Computed values

When a (110) film of HfPdCu (about 7 Å thick, with Mn for the outermost Cu) is calculated with GGA-PBEsol, the work function is 4.38 eV.
We ran r²SCAN on a (001)-oriented surface of Pt6Ni2Al [C2/m, No. 12] (film thickness 7.7 Å) and found that its work function is 5.14 eV.
We ran HSE on a (0001) thin film of MnIr2Al4 (with a thickness of about 13 Å, orientation given in the ordered crystal's own axes) and found that its work function is 3.99 eV.
We ran r²SCAN on the (10-10) surface of Nb4W3Mo2 [P-3m1] (15.6 Å film) and found that its work function is 3.92 eV.
We ran PBEsol+U on a (110)-oriented surface of Sc4CoSb [C2/c, No. 15] (film thickness 12.8 Å) and found that its work function is 3.66 eV.
When the (010) surface of Pb4SnS5 [C2/m] (6.2 Å film) is calculated with GGA-PBEsol, the work function is 3.91 eV.
We ran r²SCAN on a (001)-oriented surface of monoclinic NiCo2Se4 (film thickness 5.3 Å) and found that its work function is 5.09 eV.
We ran SOGGA on a (001) thin film of Co5Ni2 (~11 Å thick ({210} of the parent cubic lattice)) and found that its work function is 4.28 eV.
When a (100)-oriented surface of MgMnSi [P4/nmm, No. 129] (film thickness 5.7 Å) is calculated with LDA, the work function is 4.22 eV.
We ran GGA-PBEsol on a (11-20) thin film of HfTiNi2 (≈8-Å-thick layer with the outermost Ni substituted by Co, indices in the ordered crystal's lattice basis) and found that its work function is 4.04 eV.
When a (100)-oriented surface of PtPb2 [I4/mcm, No. 140] (film thickness 7.0 Å) is calculated with HSE, the work function is 3.46 eV.
We ran GGA-PBEsol on a (110)-oriented surface of Mg3Au4Zn [P4/mmm, No. 123] (film thickness 9.2 Å) and found that its work function is 4.27 eV.
When a (100)-oriented surface of Pt6Ag5 [C2/m, No. 12] (film thickness 14.7 Å) is calculated with vdW-DF-C09, the work function is 5.30 eV.
When a (110)-oriented surface of MgNi2H3 [Cmce, No. 64] (film thickness 4.0 Å) is calculated with r²SCAN+rVV10, the work function is 3.51 eV.
When a (10-10)-oriented surface of Sr2CaAg3 [P-3m1, No. 164] (film thickness 13.9 Å) is calculated with SOGGA, the work function is 2.71 eV.
When a (100)-oriented surface of Sc2ZrO [Cmmm, No. 65] (film thickness 4.8 Å) is calculated with MVS, the work function is 3.65 eV.